First-principles data

| crystal | space group | case | theory | remark | result |
|---|---|---|---|---|---|
| interstitial Ag in amorphous BN with sp²-hybridized bonding | - | total charge +1, sample mean over the set of cells | RPA on r2SCAN's orbitals | not checked against measurements; the glass is a bond-switching model; from 1 of 3 cells | migration-barrier difference from r2SCAN for moving 10 Å out of the lowest-energy site 0.00 eV |
| bare (110)-oriented tungsten surface | - | C atom (in CO; bonded to O, and to 4 W of the surface) of the adsorbed product of the step CCTBA → CO* + C11H10Co2O5* (CCTBA dissociates at its Co-C bond), coverage = 0.88/nm2 | r2SCAN+rVV10 | the product may have lower forms | bond length d(C-O) 1.25 Å; d<sub>min</sub>(C_ads–W_surf) 1.99 Å; d<sub>max</sub>(C–W_surf) 2.69 Å; vertical distance above the highest heavy atom of the adsorbate-free surface 1.5 Å |
| Si<sub>32</sub>C<sub>16</sub>O<sub>48</sub>H<sub>32</sub> model of organosilicate glass (SiCOH) in which one bridge in four is CH<sub>2</sub> | - | reaction Si-C + HBr → Si-Br + H-C of one molecule with one Si-C bond, single typical site: bond length 1.85 Å, Si under attack with 2 O and 2 C neighbors, departing C with 2 H and 2 Si neighbors and angles to the bond of 109°, 109° and 110° | r2SCAN+rVV10 | the glass is a bond-switching model | zero-point contribution to the precursor-state energy (referenced to the gas-phase molecule and pristine glass) 0.08 eV; ΔE<sub>ZPE</sub> at the TS (vs. free gas + empty glass) 0.07 eV; ZPE correction to ΔE<sub>rxn</sub> (relative to the separated gas molecule and glass) 0.17 eV |
| amorphous In-Ga-Zn oxide (In:Ga:Zn = 3:1:1) | - | Ga atom (neighbours O at 1.91, 1.96, 1.97, 1.98 and 2.18 Å; H at 1.76 Å; nearest metal Zn at 2.91 Å; 1.76 Å from the defect) at interstitial H (charge -1; as H on metal; nearest metals Ga at 1.8 Å, In at 1.9 Å, Zn at 3.0 Å, In at 3.4 Å and In at 3.4 Å) | DFT-r2SCAN | such values missed their lab check; a learned potential made the glass; usually not the lowest form at this charge | ⁷¹Ga quadrupolar coupling constant C_Q 12.5 MHz; electric field gradient asymmetry parameter 0.39 |
| theta-Al<sub>2</sub>O<sub>3</sub> | - | vacancy on the O sublattice adjacent to a vacancy on the O sublattice, charge -1, spin 1/2, on the O site with 3 Al at a mean 1.83 Å and the O site with 3 Al at a mean 1.79 Å, about C1 symmetry, nucleus: Al with 3 O at 1.80 to 1.91 Å, 2.97 Å from the atom with the most spin | PBEsol on HSE06 geometries | - | e²qQ/h of ²⁷Al -7.76 MHz; atomic spin population (Voronoi partitioning) 0.101 electrons |
| Si-rich hydrogenated amorphous silicon nitride (a-SiN:H, 13 at.% H, Si<sub>52</sub>N<sub>56</sub>H<sub>16</sub> supercell) | - | reaction Si-N + HBr → Si-Br + H-N of one molecule with one Si-N bond, for one typical Si–N bond of length 1.75 Å, Si bound to 1 H and 3 N, departing N bound to 3 Si, Si–N–Si angles of 108° and 133° to this bond | r2SCAN+rVV10 | the glass is a bond-switching model | zero-point contribution to the precursor-state energy (referenced to the gas-phase molecule and pristine glass) 0.09 eV; ZPE correction to ΔE<sub>rxn</sub> (relative to the separated gas molecule and glass) 0.16 eV |
| diffusion of the interstitial O along the coincidence interface of tetragonal MoSi2(110) with N-terminated wurtzite AlN(000-1) | - | 4:9 coincidence cell, rotation angle 0.1°, AlN strained by -2.8% and -3.1% | RPBE | the same calculation in r2SCAN missed its lab check; an idealized interface | energy change on moving the defect from bulk MoSi<sub>2</sub> to the boundary (negative if energetically favourable) -4.15 eV |
| wurtzite GaN | P63mc | Mg on Ga's site next to interstitial Be, charge +1, Cs symmetry | HSE06 at r2SCAN's lattice | - | ⟨d(Be–N)⟩ over 3 N neighbors of the defect Be 1.678 Å |
| monoclinic ZrO<sub>2</sub> | P2<sub>1</sub>/c | F replacing O adjacent to Y replacing Zr, charge -1, spin 1/2, on the O site with 3 Zr at a mean 2.09 Å, about C1 symmetry, nucleus: Zr with 7 O at 2.08 to 2.26 Å, 3.24 Å from the atom with the most spin | PBEsol on HSE06 geometries | not checked against measurements | ⁹¹Zr quadrupole coupling constant C<sub>Q</sub> -15.2 MHz |
| ZnO (zinc oxide) | - | vanadium replacing Zn, defect charge +1, spin magnetic moment 2 μ<sub>B</sub> | DFT-r2SCAN | - | V–O interatomic distance (3 closest O neighbours) 1.92 Å; V–O stretching force constant for the 3 nearest O neighbors 10.5 eV/Å²; d(V–O) for the 4th nearest O atom 1.93 Å; V–O stretching force constant for the 4th nearest O atom 9.7 eV/Å² |
| flat-constrained layered hexagonal GaN with 4.17% As substitution on the anion sublattice | - | fully relaxed Ga<sub>48</sub>N<sub>46</sub>As<sub>2</sub> supercell | r2SCAN+rVV10 | - | ECN of Ga 3.2; average bond length of Ga 1.924 Å; ECN of N 3.2; average bond length of N 1.920 Å; ECN of As 4.8; average bond length of As 2.303 Å |
| bare Pt(111) | - | ordered monolayer of the phosphonic acid C11H26NO3P (R-PO(OH)2 → RPO3H* + ½ H2, R = 11-aminoundecyl), 3.75 molecules per nm², 1 per cell | r2SCAN+rVV10 on rev-vdW-DF2 geometries | this kind of calculation missed its lab check; such changes were mostly too negative | overlayer-induced change in work function ΔW -2.37 eV |
| low-density non-crystalline InGaZnO<sub>4</sub> (mass density 5.24 g/cm³) | - | Ga atom (bonded to 5 O; 3.93 Å from the defect) at an O vacancy with one H 2.3 Å away (charge +1; as H on metal; the missing O was bonded to 1 In, 1 Ga and 1 Zn; the metals nearest to the vacant site are In at 2.1 Å, Zn at 2.4 Å, Ga at 3.3 Å, In at 3.5 Å and Zn at 3.7 Å) | LAK on r2SCAN geometries | such values missed their lab check; a learned potential made the glass; includes a lasting rearrangement of the glass | ⁷¹Ga quadrupolar coupling constant C_Q 17.6 MHz |
| amorphous HfO<sub>2</sub> on an amorphous InGaZnO<sub>4</sub> substrate | - | added Si atom (bonded to 4 O at 1.59 to 1.67 Å; 3.4 Å into the amorphous InGaZnO4 from the interface) at Si on Ga's site with added H (charge +2; 2.6 Å into the amorphous InGaZnO4 from the interface) in a stack | PBEsol ΔSCF on HSE06 geometries | atoms' shifts narrowly missed their lab check; one small model of the interface; includes a wider rearrangement of the stack | Si 2p core-electron binding energy (CEBE) relative to E<sub>v</sub> of amorphous InGaZnO<sub>4</sub>, after one-point calibration to experiment 100.76 eV |
| GaAs (gallium arsenide) | - | W in an interstitial position, charge +2, spin 1, about C3v symmetry, nucleus: Ga with 4 As at 2.40 to 2.55 Å and 1 W at 2.56 Å, 2.56 Å from the atom with the most spin | DFT-HSE06 | - | atomic spin population (Voronoi partitioning) 0.003 electrons; PAW-sphere s spin population of the atom -0.007 electrons; atomic p spin population ρ<sub>p</sub> (PAW sphere) -0.012 electrons; d-orbital spin population in the atom's PAW sphere 0.004 electrons |
| bare (110)-oriented molybdenum surface | - | C atom (in C8H24N4Ta; bonded to 3 H and N; one of 8 alike) of reacted Ta(NMe2)5 (split into C8H24N4Ta (on Mo) and C2H6N (on Mo)), coverage = 0.89/nm2 | r2SCAN ΔSCF on r2SCAN+rVV10 geometries | not checked against measurements; other products may be lower | initial-state part of the C 1s shift (relative to C bonded to 3 H and N in gaseous Ta(NMe2)5, after adding the adsorbate-free surface's work function) 1.57 eV |
| 2×1-reconstructed clean Si(001) | - | reaction SnH4(g) → SnH3* + H* (dissociative adsorption) at neighbouring atoms of two dimers in one row (bare Ge and bare Ge), periodic surface cell, 2.36 nm² | transition-state theory on r2SCAN+rVV10 | this method missed its lab check on barriers; a barrierless path may exist; a state with two lone dangling bonds may have a lower, spin-polarized form | common logarithm of the rate constant in s⁻¹ for the adsorbed reactant to cross the barrier at 400 °C 9.5; common logarithm of the rate constant in s⁻¹ for the adsorbed reactant to cross the barrier at 600 °C 10.0; common logarithm of the rate constant in s⁻¹ for the adsorbed reactant to cross the barrier at 800 °C 10.4 |
| amorphous In-Zn-O with In:Zn = 2:1 | - | In atom (bonded to 5 O; 2.82 Å from the defect) at interstitial H (charge -1; as a hydroxyl; nearest metals Zn at 2.4 Å, Zn at 2.5 Å, In at 2.7 Å, In at 2.8 Å and In at 3.0 Å) | LAK on r2SCAN geometries | such values missed their lab check, which had only other elements; a learned potential made the glass; metals trap two of the electrons, and in HSE06 such forms are almost never as stable as charge +1; includes a lasting rearrangement of the glass; the sign means little, as η is near 1 | ¹¹⁵In quadrupolar coupling constant C_Q 175 MHz |
| β-Si<sub>3</sub>N<sub>4</sub>(10-10) slab terminated by 4.5 NH<sub>2</sub> and 4.5 NH per square nanometer of surface | - | O atom (bonded to N and Si of the surface) of adsorbed atomic O, coverage = 0.76/nm2 | r2SCAN ΔSCF on r2SCAN+rVV10 geometries | its lab check passed, but had no case like this; at best metastable, as a reacted form is lower; a bond of the surface opens; less sure, as electrons probably drifted into a level that the hole pulls down | O 1s binding energy (referenced to the vacuum level of the adsorbate-free surface, calibrated to one measured line) 536.43 eV |
| bare Si(100), with buckled dimers (p(2×2)) | - | Mg atom (in C5H5Mg; bonded to 5 C, and to 2 Si of the surface) of the adsorbed product of the step MgCp2 → Mg(C5H5)* + C5H5*, coverage 0.85 per nm² | HSE06 ΔSCF on r2SCAN+rVV10 geometries | its lab check passed, but had no case like this; its calibration, in a metal, may not carry over; the product may have lower forms | Mg 2p3/2 binding energy (referenced to the vacuum level of the adsorbate-free surface, calibrated to one measured line) 55.21 eV |
| the reaction SiHCl3* → SiCl3* + H* on Si-terminated TaSi2(10-12) precovered with 17.7 Ta per nm² | - | 1.53 nm² cell | harmonic transition-state theory on rev-vdW-DF2 | this method missed its lab check on clean surfaces' barriers; the layer has a lower arrangement that the search missed; the surface itself rearranges; the path may rise further; only an estimate, as no saddle converged; may be too fast, as any rise to the separated fragments isn't counted | log10 of the probability of reaction per surface impingement from the gas at 300 °C 0.0 |
| O vacancy near the interface of orthorhombic HfO<sub>2</sub>(100) on amorphous Al<sub>2</sub>O<sub>3</sub> | - | interface 1, 5.9 Å deep in orthorhombic HfO<sub>2</sub>, Hf coordination 3 | HISS | one site in one model; the defect moves or rebonds away from this site; the same calculation in HSE06 missed its lab check | trap energy above the o-HfO<sub>2</sub> valence band maximum, +2/0 transition 5.39 eV |
| BN | F-43m | Si replacing B adjacent to a vacancy on the B sublattice, charge -1, spin 1/2, about Cs symmetry, nucleus: B with 4 N at 1.52 to 1.59 Å, 1.52 Å from the atom with the most spin | r2SCAN on HSE06 geometries | - | C<sub>Q</sub>(¹¹B) 0.52 MHz; atomic spin population (Voronoi partitioning) -0.010 electrons |
| F-for-N substitution in amorphous HfO<sub>2</sub> and amorphous SiO<sub>2</sub> sandwiched between TiN(001) electrodes with 1.7 extra O per nm² | - | in the electrode's outer plane at interface 1 (with the amorphous HfO2), at a site bonded to 5 Ti, 8.6×10¹³ per cm² | LAK | one site in one model | Q<sub>Bader</sub>(F) -0.87 e |
| rutile SnO<sub>2</sub> | P4<sub>2</sub>/mnm | Ga replacing Sn adjacent to H in an interstitial position, charge +1, spin 1/2, about C1 symmetry, nucleus: Sn with 6 O at 2.06 to 2.08 Å, 4.67 Å from the atom with the most spin | DFT-HSE06 | - | atomic spin population (Voronoi partitioning) -0.001 electrons |
| Si-Si oxidation step for Si in HF/H<sub>2</sub>O<sub>2</sub>/H2O solution (cluster model: Si(SiH<sub>3</sub>)<sub>3</sub>-SiH<sub>3</sub>) | - | 3 additional explicit water molecules, 1 M preassociated etchant, stepwise oxidation | ωB97M-V/SMD//B3LYP-D4 | this method missed its lab check | Gibbs free energy of activation ΔG‡ at 25 °C for the greatest climb from the reactants or any previously reached minimum 117.3 kJ mol⁻¹; log10 of the pseudo-first-order Eyring rate constant per bond in s⁻¹ at 25 °C and 1 mol/L preassociated etchant -7.8 |
| the reaction CH3N(CH2)CHC(CH2)O* → CH3N(CH)CHC(CH2)O* + H* on Ni/Si-terminated NiSi(010) (axes b < a < c) | - | - | harmonic transition-state theory on r2SCAN+rVV10//rev-vdW-DF2 | the same calculation in rev-vdW-DF2 missed its lab check on barriers | lg(k<sub>fwd</sub>/s⁻¹) at 200 °C 0.7; lg(k<sub>fwd</sub>/s⁻¹) at 300 °C 2.9; lg(k<sub>fwd</sub>/s⁻¹) at 400 °C 4.5; lg(k<sub>rev</sub>/s⁻¹) at 300 °C, site-normalised, unit coverages 4.0 |
| 4H-SiC | P6<sub>3</sub>mc | Ag replacing Si, 4H polytype, charge -2, spin 1/2, on the hexagonal site of Si, about C1 symmetry, nucleus: Si with 4 C at 1.83 to 1.90 Å, 4.94 Å from the atom with the most spin | PBEsol on HSE06 geometries | - | atomic spin population (Voronoi partitioning) 0.020 electrons |
| the reaction Rh(acac)(cod)* → Rh(acac)* + cod* on Rh(211) precovered with 11.2 H per nm² | - | 1.78 nm² cell, acac: acetylacetonate, cod: 1,5-cyclooctadiene | harmonic transition-state theory on RPBE//rev-vdW-DF2 | a lower path may have been missed; only an estimate, as no saddle converged; may be too fast, as any rise to the separated fragments isn't counted; the reactant is unbound in this method, so this means little | lg(k<sub>fwd</sub>/s⁻¹) at 200 °C 6.7; lg(k<sub>fwd</sub>/s⁻¹) at 300 °C 7.8; lg(k<sub>fwd</sub>/s⁻¹) at 400 °C 8.6 |
| a bilayer of GaSe-type Ga2SSe (Se-Ga-Ga-S from the bottom) on PtSe2 sliding from AbC AbbA to AbC BccB stacking | - | sites lettered from the bottom, anions in capitals, strained to a common lattice | optB86b-vdW | not checked against measurements | unit cell length a 3.696 Å; change in the electrostatic potential rise from the vacuum below to the vacuum above -84.4 mV; reversible 2D polarisation P<sub>⊥</sub> (half the absolute change in perpendicular dipole moment per unit area) 0.374 pC/m |
| glassy GeSe<sub>2</sub> | - | reaction Ge-Se + HBr → Ge-Br + H-Se of one molecule with one Ge-Se bond, in the cleavage product of an individual 2.5 Å Ge–Se bond chosen for a low-lying transition state, target Ge bearing 3 Se, departing Se shared by 2 Ge, bridging angle 93° | r2SCAN+rVV10 | a learned potential made the glass | net charge on the attacked Ge by Bader partitioning 0.75 e; Bader effective charge of the departing Se atom -0.20 e; Bader charge of the bromine from the molecule -0.51 e; Bader charge on the transferred H atom 0.02 e |
| wurtzite CdSe | - | Pt replacing Cd, chemical potentials referenced to the elemental phases | rev-vdW-DF2 with HSE06 band edges | not checked against measurements | midgap formation energy 2.69 eV; equilibrium charge state for a mid-gap Fermi level 0.00 e |